Computed values

MnFeSi2 (space group P21), (10-2) surface
functional: r2SCAN
electron work function: 4.45 eV

WSi2 (tungsten silicide) (space group Pnma, orthorhombic), (011) facet
functional: r2SCAN
electron work function: 4.90 eV
measured: WSi2 (I4/mmm): work function = 4.62 eV

IrMoO6 (space group P21/c), (001) surface
functional: r2SCAN
electron work function: 7.09 eV

Pd4CaSi2 (space group P42/mnm, tetragonal), (110) facet
functional: r2SCAN
electron work function: 4.69 eV

BiHgNa (space group Pnma, orthorhombic), (112) facet
functional: r2SCAN+rVV10
electron work function: 3.90 eV

Fe3B4 (space group Immm, orthorhombic), (101) facet
functional: r2SCAN
electron work function: 5.02 eV

CdSnAs2 (cadmium tin diarsenide) (space group R-3m, rhombohedral), (10-14) facet
functional: r2SCAN+rVV10
electron work function: 4.68 eV

Co3Si (space group Cmcm), (110) surface
functional: PBEsol
electron work function: 4.43 eV

Pr3Ni4As4 (space group Immm), (015) surface, no spin
functional: r2SCAN
electron work function: 4.02 eV

Sc12Ni5In (space group Immm), (100) surface, no spin
functional: r2SCAN
electron work function: 2.93 eV

Pd5NiP (space group P4/mmm, tetragonal), (001) facet
functional: r2SCAN
electron work function: 5.24 eV

Ni3Bi3O11 (space group Pn-3, cubic), (100) facet
functional: r2SCAN
electron work function: 5.55 eV

τ-manganese aluminum, (110) facet
functional: r2SCAN
electron work function: 4.56 eV

MgFeIr2 (space group Fm-3m), (311) surface
functional: r2SCAN
electron work function: 3.88 eV

AlCuMn2 (space group P4/mmm, tetragonal), (102) facet
functional: r2SCAN
electron work function: 4.32 eV

Ni4La3 (space group Cmcm, orthorhombic), (001) facet, no spin
functional: r2SCAN
electron work function: 2.61 eV